DFT results

Calculations on Sc4RuIr [I422] (at 4 GPa) with HSEsol yield a bulk modulus of 128 GPa.
With PBEsol, we obtain for CoFeZn2Zr8 [No. 139] a bulk modulus of 118 GPa.
Calculations on Al3Co3Li3Nb2Ta [No. 1] with SevenNet-0 (machine-learned potential) yield a bulk modulus of 137 GPa.
Calculations on LuZnPO [R-3m] with MACE-MPA-0 (machine-learned potential) yield a bulk modulus of 110 GPa.
Calculations on Fe3Mn5 [No. 65] with MEAM (force field) yield a bulk modulus of 148 GPa.
With SG4, we obtain for CsY2TlTe4 [P-6m2] a bulk modulus of 32 GPa.
Calculations on Zr5In3 [Cmmm] with PBEsol yield a bulk modulus of 101 GPa.
With PBEsol, we obtain for AlInNa2S4 [No. 82] a bulk modulus of 32 GPa.
With PBEsol, we obtain for As2SiZr6 [No. 189] a bulk modulus of 138 GPa.
With SevenNet-l3i5 (machine-learned potential), we obtain for NaNdO2 [R-3m] a bulk modulus of 73 GPa.
With WC, we obtain for wurtzite mercury telluride a bulk modulus of 42 GPa. Experimentally, HgTe (zincblende, F-43m) has a bulk modulus of 42.3 GPa.
Calculations on B4NbSr [No. 191] with PBEsol yield a bulk modulus of 182 GPa.
With rVV10, we obtain for C10H12N4O5Se [P1] a bulk modulus of 22 GPa.
With r2SCAN, we obtain for Ti2WB2 [P4/mbm] a bulk modulus of 240 GPa.
With r2SCAN, we obtain for CaLa2O4 [Fd-3m] a bulk modulus of 96 GPa.
With PBEsol+D3(BJ), we obtain for COS (carbonyl sulfide) [No. 160] a bulk modulus of 7 GPa.